amorphous In-Ga-Zn oxide (In:Ga:Zn = 4:1:1), In atom (bonded to 6 O at 2.13 to 2.41 Å), defect-free, quenched sample 1; LAK on r2SCAN geometries (remark: such values missed their lab check, which had only other elements; a learned potential made the glass; the sign means little, as η is near 1); ¹¹⁵In NQCC (C_Q): 145 MHz
adsorbate-free anatase TiO2(101), etch step Cl2(g) → Cl (on 1 O) + Cl (on 1 Ti) (Cl2 breaking its Cl-Cl bond), 1.16 nm² cell; RPBE//r2SCAN+rVV10 (remark: not checked against measurements); E_ads of the reactant prior to reaction (more negative = stronger binding): 0.14 eV; reaction energy from the separated reactants to the product: 0.69 eV
a-SiO2 slab with 4.1 surface OH per nm², reaction [C4H10O3P]* + Ru(dmbd)(CO)3 → [C4H10O3P]Ru(dmbd)(CO)2* + CO (Ru(dmbd)(CO)3 = tricarbonyl(2,3-dimethylbutadiene)ruthenium) at a full inhibitor layer of butylphosphonic acid (bound by BuPO3H2 + OH* → PC4H10O3* + H2O; 3.4 per nm²), 1.45 nm² cell; r2SCAN+rVV10 (remark: an unconfirmed saddle; one patch of a glass that a learned potential made; the slab has a lower form); reacting Ru-O distance at the transition state: 2.64 Å; reacting Ru-C distance at the transition state: 2.64 Å
amorphous AlOF, top Al atom (originally bonded to 4 F and 2 O) carrying 3 NMe2 (the surface has 3 F fewer), in a rebuilt form of the surface, 1.39 nm² cell; r2SCAN+rVV10 (remark: a state may be metastable; one site of one small amorphous model); Bader atomic charge of Al: 2.55 e; summed ligand Bader charge: -2.43 e; outward displacement of the Al atom: 0.34 Å; minimum Al-surface bond length: 1.88 Å; residual coordination number of the Al atom to the surface: 3
the reaction cyclo[C(O)CH2CHCHCHCH2CH2CH]* + O* → cyclo[C(O)CH2CHCHCHCHCH2CH]* + OH* on Cu(111); harmonic transition-state theory on rev-vdW-DF2 (remark: this method missed its lab check on barriers); log10 of the forward rate constant in s⁻¹ at 200 °C, per site at unit coverages: 8.9; log10 of the forward rate constant in s⁻¹ at 300 °C, per site at unit coverages: 9.6; log10 of the forward rate constant in s⁻¹ at 400 °C, per site at unit coverages: 10.1; common logarithm of the rate constant of the back reaction in s⁻¹ per site, at 300 °C and unit coverages: 5.9
free-standing (110) film of 14 cation layers cut from zinc blende (F-43m) ZnO, indexed on a 4.5 × 4.5 × 4.5 Å cell, bare; r2SCAN+rVV10 (remark: the same calculation in HSE06 missed its lab check; the k-mesh can miss a band edge); mean bulk-based ionization potential (IP) of the top and bottom surfaces: 6.18 eV
O-covered Ir(111) (0.25 ML, fcc sites, 2×2), surface Ir atom (bonded to 9 Ir, and to C of the adsorbate; 1.1 Å below the adsorbate-free surface's top heavy atom; one of 2 alike) beside reacted W(CO)6 (split into C4O4W (on Ir and O) and 2 × CO (on Ir)), coverage 0.98 per nm²; r2SCAN ΔSCF on r2SCAN+rVV10 geometries (remark: its lab check passed, but had no case like this; other products may be lower); Ir 4f7/2 core-level binding energy relative to E_F (calibrated against one experimental peak): 61.02 eV; ΔE_B(Ir 4f7/2) relative to the substrate line: 0.21 eV; Ir 4f7/2 initial-state shift vs. the substrate line: -0.15 eV; screening component of the substrate-referenced iridium 4f7/2 binding-energy shift: 0.36 eV
CH2NH* on ScSi(010) (Sc/Si termination, cell with c < a < b); optB88-vdW//rev-vdW-DF2 (remark: the same calculation in rev-vdW-DF2 missed its lab check on binding energies); adsorption Gibbs free energy ΔG_ads(T, p) at T = 200 °C and p = 10 Pa, harmonic approximation: -0.61 eV; adsorption Gibbs free energy ΔG_ads(T, p) at T = 300 °C and p = 10 Pa, harmonic approximation: -0.36 eV; adsorption Gibbs free energy ΔG_ads(T, p) at T = 400 °C and p = 10 Pa, harmonic approximation: -0.11 eV
scandium trialuminide, (221) face, L12 structure, unreconstructed, vicinal to (111), lowest-energy edge termination in PBEsol at midway chemical potentials, whose least coordinated atom is Sc with 7 neighbours, with 0.33 more Sc atoms per period than the crystal and its terraces would have; RPBE on rescaled PBEsol geometries (remark: not checked against measurements); surface energy γ (chemical potentials midway between the pure elements' limits): 1.3 J/m^2
bare (0001) face of ruthenium, reaction [C2H3O2]* + AlMe3 → Me* + [C2H3O2]AlMe2* (AlMe3 = trimethylaluminium) at a full inhibitor layer of acetic acid (bound by AcOH → C2H3O2* + ½ H2; 7.6 per nm²), 1.57 nm² cell; optB88-vdW//r2SCAN+rVV10 (remark: not checked against measurements; a chelated product may be lower); energy of the adsorbed products relative to the separated reactants: -0.80 eV
cubic boron phosphide, interstitial Cu atom (Cu(i)), charge +1, no free-carrier scattering, 1e20 defects/cm³, 300 K, relaxation-time approximation; r2SCAN + T-matrix and Boltzmann transport (remark: this method missed its lab check on dopants that give free carriers); phonon frequency at 50% cumulative lattice thermal conductivity: 6.3 THz; phonon MFP Λ at κ_cum/κ_L = 50%: 110 nm
a-HfO2 slab with 6.7 surface OH per nm², reaction Hf(NEtMe)4 → HfC12H32N4(H)* (in which the surface's O-H bond parts, with what it took from the surface in brackets; Hf(NEtMe)4 = tetrakis(ethylmethylamido)hafnium) at a full inhibitor layer of acetylacetone (enol) (bound by Hacac + OH* → C5H7O2* + H2O; 3.3 per nm²), 1.19 nm² cell; ωB97M-V//r2SCAN+rVV10 (remark: not checked against measurements; crowded by its periodic images; one patch of a glass that a learned potential made); E_a from the adsorbed state: 1.33 eV
gas-phase reaction B(OEt)3 + H2S → B(OEt)2(SH) + EtOH; CCSD(T)//PBE0-D3(BJ) (remark: not checked against measurements; the barrier from the reactants' complex may be much higher); one-step barrier height in enthalpy at 298 K with respect to the free reactants: 119.9 kJ mol⁻¹
1H-MoS2 monolayer, free-standing, with one top-side S point vacancy and one K atom; HSE06+rVV10 on r2SCAN+rVV10 geometries (remark: not checked against measurements); E_b(top→bottom) through the sheet, referenced to the landing site: 9.68 eV; activation energy for passing through the sheet from below, starting from the landing site: 9.37 eV
molybdenum disilicide, [3-31] step on the (110) surface, C11b structure, unreconstructed, one layer high, from the vicinal (4 3 -3) surface with terraces 7.9 Å wide; r2SCAN+rVV10 on rescaled PBEsol geometries (remark: this method missed its lab check); step formation energy E_step per unit cell along the step: 1085 meV; step line energy: 138.6 meV/Å
indium arsenide, interstitial Cu atom (Cu(i)), charge +1; HSE06 (remark: rough, as an atom is too loosely held to be harmonic); Cu self-force constant along the softest principal axis: 0.4 eV/Å²; middle eigenvalue of the on-site force-constant matrix of Cu: 3.3 eV/Å²; Cu self-force constant along the stiffest principal axis: 3.3 eV/Å²
PCl2⁻ formation by electron attachment to gas-phase PHCl2 with loss of a neutral hydrogen atom; ωB97M-V//ωB97X-D3(BJ) (remark: not checked against measurements); E_th (thermochemical, 0 K): 1.44 eV
Pt substituting for one Si atom at a depth of 1.9 Å in Si-terminated TaSi2(10-12); rev-vdW-DF2; Pt height above the topmost atoms of the clean surface: -1.87 Å; off-site displacement of Pt: 0.10 Å; closest platinum–silicon contact distance: 2.52 Å; closest platinum–tantalum contact distance: 2.67 Å; q_Bader(Pt): -1.31 e; maximum host-atom displacement Δr_max: 0.18 Å
isolated neutral Se–In diatomic system, lowest electronic state found, classical scattering by the repulsive part of the potential, Se striking In at rest, by laboratory energy; scalar-relativistic r2SCAN (remark: not checked against measurements); S_n(E = 169 eV): 380 eV Å²; S_n(E = 506 eV): 734 eV Å²; S_n(E = 1688 eV): 1380 eV Å²; S_n(E = 5063 eV): 2160 eV Å²
gaseous Ta(NtBu)(NH2)2⁺, singlet, cation of: diamido(tert-butylimido)tantalum; ωB97X-D3(BJ); zero point energy (ZPE): 4.876 eV
Si(100)(2×1) with two Cl atoms per dimer (one on each Si), etch step (*Si)2(*SiCl)SiCl + Br2(g) → (*Si)2SiBrCl + *SiBrCl (Br2 breaking the Si-Si dimer bond), 1.18 nm² cell; HSE06-D3(BJ)//r2SCAN+rVV10 with a ωB97M-V cluster correction (remark: r2SCAN+rVV10 missed its lab check on barriers; a ligand bridges two atoms, which the equation doesn't show; a lower path may exist); E_a (reverse): 1.37 eV
bare (-111) surface of monoclinic ZrO2, N atom (bonded to 2 C and Hf, and to Zr of the surface; one of 2 alike) of intact adsorbed Hf(NEtMe)4, coverage 0.75 per nm²; HSE06 ΔSCF on r2SCAN+rVV10 geometries (remark: its lab check passed, but had no case like this); N 1s binding energy (referenced to the vacuum level of the adsorbate-free surface, calibrated to one measured line): 402.59 eV
dissociation of adsorbed Al(CH3)2F into adsorbed Al(CH3)2 and F on W(110); rev-vdW-DF2 (remark: this method missed its lab check); E_a,app (from the gas-phase reactant): -1.25 eV
gas-phase ion-pair formation e⁻ + Mo(NtBu)Cl → Mo(NtBu)⁺ + Cl⁻ + e⁻; B2GP-PLYP-D3(BJ)//ωB97X-D3(BJ) (remark: not checked against measurements; spin-contaminated); E_th (thermochemical, 0 K): 7.55 eV